{"formula": "CoNiSb", "sg": "F-43m", "xc": "r2SCAN meta-GGA", "bulk modulus B [GPa]": 124}
{"formula": "Cr3Ir2Au2", "sg": "P2/m", "xc": "r2SCAN meta-GGA", "bulk modulus B [GPa]": 175}
{"formula": "La32RuTe23", "sg": "I-4", "xc": "r2SCAN+rVV10", "bulk modulus B [GPa]": 60}
{"formula": "HfMnHg2", "sg": "P4/nmm", "xc": "r2SCAN meta-GGA", "bulk modulus B [GPa]": 84}
{"formula": "MgCdZn2S4", "sg": "P-4m2", "xc": "r2SCAN meta-GGA", "bulk modulus B [GPa]": 69}
{"formula": "Li4Mg3O5", "sg": "R-3m", "xc": "r2SCAN meta-GGA", "bulk modulus B [GPa]": 124}
{"formula": "Sc6As5S", "sg": "C2/m", "xc": "r2SCAN meta-GGA", "bulk modulus B [GPa]": 94}
{"formula": "GdAg18Rh5F36", "sg": "P-1", "xc": "r2SCAN meta-GGA", "bulk modulus B [GPa]": 53}
{"formula": "Mg3Si2", "sg": "P4/mbm", "xc": "r2SCAN meta-GGA", "bulk modulus B [GPa]": 64}
{"formula": "Ti2NbMo2ReRu", "sg": "Pnma", "xc": "r2SCAN meta-GGA", "bulk modulus B [GPa]": 234}
{"formula": "Y3CuSiSe7", "sg": "P63", "xc": "r2SCAN meta-GGA", "bulk modulus B [GPa]": 60}
{"formula": "CsSbTeSe", "sg": "R3m", "xc": "r2SCAN+rVV10", "bulk modulus B [GPa]": 33}
{"formula": "LiCuO2", "sg": "Pnma", "xc": "r2SCAN meta-GGA", "bulk modulus B [GPa]": 84}
{"formula": "Y2Ru", "sg": "Pnnm", "xc": "r2SCAN meta-GGA", "bulk modulus B [GPa]": 59}
{"formula": "Mo7S13", "sg": "Pmn21", "xc": "r2SCAN+D4", "bulk modulus B [GPa]": 47}
{"formula": "YPbSnGe", "sg": "Cmcm", "xc": "r2SCAN meta-GGA", "bulk modulus B [GPa]": 61}
{"formula": "Ti3WC4", "sg": "Pm-3m", "xc": "r2SCAN meta-GGA", "bulk modulus B [GPa]": 302}
{"formula": "C2/c ferrous metasilicate clinopyroxene", "experimental value": "bulk modulus 113 GPa (clinoferrosilite, C2/c, single crystal, isothermal, third-order Birch-Murnaghan fit, high-pressure phase extrapolated to zero pressure, high-pressure single-crystal XRD)", "xc": "r2SCAN+U", "bulk modulus B [GPa]": 83}
{"formula": "ScMgHf14C8N8", "sg": "Pm", "xc": "r2SCAN meta-GGA", "bulk modulus B [GPa]": 251}
{"formula": "RbCeSnSe4", "sg": "P4/nbm", "xc": "r2SCAN meta-GGA", "bulk modulus B [GPa]": 23}
{"formula": "CdIn4P4S", "sg": "R3m", "xc": "r2SCAN+rVV10", "bulk modulus B [GPa]": 69}
{"formula": "Li7RuBi", "sg": "P3m1", "xc": "GGA-PBEsol", "bulk modulus B [GPa]": 32}
{"formula": "Lu8InAl7O24", "sg": "P-1", "xc": "r2SCAN meta-GGA", "bulk modulus B [GPa]": 214}
{"formula": "CuZr2O5", "sg": "P-1", "xc": "r2SCAN+U+rVV10", "bulk modulus B [GPa]": 160}
{"formula": "Ca7Co8N8", "sg": "P-4m2", "xc": "r2SCAN meta-GGA", "bulk modulus B [GPa]": 95}
{"formula": "Ni7Pt2", "sg": "C2/m", "xc": "r2SCAN meta-GGA", "bulk modulus B [GPa]": 216}
{"formula": "MnPd4", "sg": "I4/m", "xc": "r2SCAN meta-GGA", "bulk modulus B [GPa]": 166}
{"formula": "Ta12TlGe3C6Se6", "sg": "P-62m", "xc": "r2SCAN meta-GGA", "bulk modulus B [GPa]": 77}
{"formula": "Sr2LaW2N6", "sg": "I4/mmm", "xc": "r2SCAN meta-GGA", "bulk modulus B [GPa]": 156}
{"formula": "Sr2Th3Si3C", "sg": "P63/mcm", "xc": "r2SCAN meta-GGA", "bulk modulus B [GPa]": 66}
{"formula": "RuTaO4", "sg": "I41md", "xc": "r2SCAN meta-GGA", "bulk modulus B [GPa]": 253}
{"formula": "Sr3LaAl8", "sg": "Pmm2", "xc": "r2SCAN meta-GGA", "bulk modulus B [GPa]": 51}